| compound | space group | case | method | remark | result | lab value |
|---|---|---|---|---|---|---|
| YNi2Ga | R-3m | - | TPSS | - | formation energy per atom -0.53 eV per atom | - |
| chalcopyrite cadmium tin diarsenide | - | ε_[110] = +2%, uniaxial | LDA | - | strain energy 2.431 meV per atom; axial stress under uniaxial loading (tensile positive) 1.426 GPa | - |
| Sr2ZnCdO2S2 | Cm | - | r2SCAN | - | formation energy per atom -1.97 eV per atom | - |
| rock-salt magnesium selenide | - | ε_[001] = +1.2%, uniaxial | r2SCAN | - | strain energy 0.944 meV per atom; axial stress under uniaxial loading (tensile positive) 1.207 GPa | - |
| strontium palladium selenide (Sr2PdSe) | R-3m | - | MACE-MPA-0 (machine-learned potential) | without LO-TO splitting | maximum zone-center phonon frequency (no LO-TO splitting) 143 cm^-1 | - |
| intermetallic CoGaSn | F-43m | - | N12 | - | V/N 16.6 Å3/atom | - |
| potassium yttrium bismuth telluride (K2YBiTe4) | P2/m | - | r2SCAN | - | formation energy per atom -1.21 eV per atom | - |
| gallium aluminum nitride (GaAlN2) | P4/nmm | - | PET-MAD-S 1.6 (machine-learned potential) | - | average κ_L at 300 K 15.06 W/(m·K); lattice thermal conductivity perpendicular to the c axis at 300 K 15.44 W/(m·K); κ_L along the c axis at 300 K 14.32 W/(m·K); isotropic average of the lattice thermal conductivity tensor at 300 K in the absence of isotopic disorder 15.14 W/(m·K) | - |
| intermetallic Rb2LiBi | Cmcm | (001) biaxial strain, ε = -1% | DSH | - | calculated band-gap energy 1.24 eV | - |
| CaAl2O4 | Cmcm | - | HSE06 | - | calculated min. direct gap 6.266 eV | - |
| lanthanum indium bismuth telluride (LaIn2BiTe4) | P2/m | (001) biaxial strain, ε = +1.2% | HISS | - | strain energy 1.678 meV per atom; avg. in-plane stress (+ = tension) 0.617 GPa | - |
| Ba2LaO3F | P4/nmm | - | SevenNet-l3i5 (machine-learned potential) | - | V/N 21.4 Å3/atom | - |
| barium vanadium nitride (BaVN3) | Cmcm | at 4 GPa | PET-MAD-S 1.6 (machine-learned potential) | - | frequency of the lowest Γ-point optical mode (negative values denote imaginary frequencies) -123.2 cm^-1 | - |
| zinc dioxide (ZnO2) | Pa-3 | - | HSE06 | doubtful: it includes the strain energy of another functional's geometry | formation energy per atom -0.81 eV per atom | formation enthalpy -300 kJ/mol |
| intermetallic Zr2FeIn | P4/mmm | - | HSE06 | doubtful: it relaxed to a cell whose proportions differ from the given one's by over 8% | V/N 19.8 Å3/atom | - |
| potassium calcium cadmium antimonide (K2CaCdSb2) | P-4m2 | ε_[100] = +1.2%, uniaxial | r2SCAN+rVV10+SOC | - | V/N 34.2 Å3/atom | - |